First-principles data

r2SCAN+rVV10 predicts that a free-standing (112) film of 4 cation layers cut from tetragonal (P42/nmc) HfO2 (indexed on a 3.6 × 3.6 × 5.2 Å cell, bare) (remark: not checked against measurements; the film left that phase as it relaxed, and what it became depends on the search; the k-mesh can miss a band edge) has an energy from the valence band maximum to the vacuum level (average of both surfaces) of 5.67 eV, an electron affinity referenced to the mean vacuum level of the two surfaces of 1.70 eV and a calculated bandgap energy (counting any surface states) of 4.0 eV.
r2SCAN+rVV10 gives a free-standing (110) film of 8 cation layers cut from monoclinic (P21/c) Hf0.5Zr0.5O2 (Hf and Zr in alternate planes, with 2 H2O taken up on each face per 38 Å² cell) (remark: not checked against measurements; sensitive to the arrangement of H; the k-mesh can miss a band edge) an energy from the valence band maximum to the vacuum level (average of both surfaces) of 5.79 eV, an electron affinity referenced to the mean vacuum level of the two surfaces of 1.40 eV and a calculated bandgap energy (counting any surface states) of 4.4 eV.
one-shot HSE06 on r2SCAN+rVV10 orbitals and geometries predicts that a free-standing (001) film of 2 cation layers cut from non-polar orthorhombic (Pbcn) ZrO2 (indexed on a 5.0 × 5.6 × 5.2 Å cell, bare) (remark: not checked against measurements; the Pbcn crystal isn't quite a minimum; the film left that phase as it relaxed, and what it became depends on the search; the k-mesh can miss a band edge) has an energy from the valence band maximum to the vacuum level (average of both surfaces) of 7.90 eV, an electron affinity referenced to the mean vacuum level of the two surfaces of 2.18 eV and a calculated bandgap energy (counting any surface states) of 5.7 eV.